First-principles data

Calculations on O vacancy in amorphous In–Si–Zn–O with a cation ratio In:Si:Zn of 3:1:2 with HSE (remark: a learned potential made the glass; not checked against measurements; the RPA puts such levels lower in energy; leaves out sites that trap nothing; some of its traps are shallow in r2SCAN, and may ionise in a larger cell) yield a standard deviation over sites of the transition level (+2/0) of 0.52 eV, a standard deviation over sites of the transition level (+2/0, after any downhill hop at each charge) of 0.43 eV and a standard deviation over sites of the transition level (+2/0, with both charges kept at one site) of 0.58 eV.
Calculations on interstitial H in amorphous In-Sn-Zn-O with an In:Sn:Zn atomic ratio of 3:1:2 with HSE (remark: a learned potential made the glass; not checked against measurements; the RPA puts such levels lower in energy) yield a standard deviation over sites of the transition level (+1/-1, counting only the hydride at -1) of 0.18 eV.
With HSE06 (relaxed in HSE06), we obtain for interstitial H in amorphous In-Al-Zn oxide (In:Al:Zn = 3:1:2) (remark: a learned potential made the glass; not checked against measurements; the RPA puts such levels lower in energy; some of its traps are shallow in r2SCAN, and may ionise in a larger cell) a standard deviation over sites of the transition level (+1/-1) of 0.22 eV and a standard deviation over sites of the transition level (+1/-1, after any downhill hop at each charge) of 0.19 eV.
Calculations on interstitial O in amorphous In-Ga-Zn-O with an In:Ga:Zn atomic ratio of 1:3:6 with HSE (remark: a learned potential made the glass; not checked against measurements, and a related check on crystals missed) yield a standard deviation over sites of the transition level (0/-2) of 0.14 eV.
With HSE, we obtain for interstitial H in amorphous In-Hf-O with an In/Hf atomic ratio of 5/1 (remark: a learned potential made the glass; not checked against measurements; the RPA puts such levels lower in energy; some of its traps are shallow in r2SCAN, and may ionise in a larger cell) a standard deviation over sites of the transition level (+1/-1) of 0.25 eV and a standard deviation over sites of the transition level (+1/-1, after any downhill hop at each charge) of 0.23 eV.
With r²SCAN, we obtain for Cl_O in amorphous Ga-Zn oxide (Ga:Zn = 2:1) (remark: a learned potential made the glass; not checked against measurements; some of its traps are shallow in r2SCAN, and may ionise in a larger cell) a standard deviation over sites of the transition level (+1/-1) of 0.34 eV.
With HSE06 (relaxed in HSE06), we obtain for interstitial H in amorphous In-Sn-Zn-O with an In:Sn:Zn atomic ratio of 4:1:1 (remark: a learned potential made the glass; not checked against measurements; the RPA puts such levels lower in energy) a standard deviation over sites of the transition level (+1/-1, counting only the hydride at -1) of 0.20 eV.
With DD-PBE0, we obtain for N_O in amorphous Ga-Zn oxide (Ga:Zn = 1:1) (remark: a learned potential made the glass; not checked against measurements, and a related check on crystals missed) a standard deviation over sites of the transition level (+1/-1) of 0.30 eV and a standard deviation over sites of the transition level above valence band (+1/-1) of 0.27 eV.
With DD-PBE0, we obtain for interstitial O in amorphous In-Ga-Zn-O with an In:Ga:Zn atomic ratio of 2:1:1 (remark: a learned potential made the glass; not checked against measurements, and a related check on crystals missed) a standard deviation over sites of the transition level (0/-2) of 0.19 eV and a standard deviation over sites of the transition level above valence band (0/-2) of 0.17 eV.
Calculations on oxygen vacancy in low-density amorphous InGaZnO₄ (5.24 g/cm³) with HISS (remark: a learned potential made the glass; not checked against measurements) yield a standard deviation over sites of the transition level (+2/0) of 0.45 eV.
Calculations on V_O in a-In-Al-O (In:Al = 2:1) with HSE06 (relaxed in HSE06) (remark: a learned potential made the glass; not checked against measurements; the RPA puts such levels lower in energy; leaves out sites that trap nothing; some of its traps are shallow in r2SCAN, and may ionise in a larger cell) yield a standard deviation over sites of the transition level (+2/0) of 0.42 eV, a standard deviation over sites of the transition level (+2/0, after any downhill hop at each charge) of 0.22 eV and a standard deviation over sites of the transition level (+2/0, with both charges kept at one site) of 0.26 eV.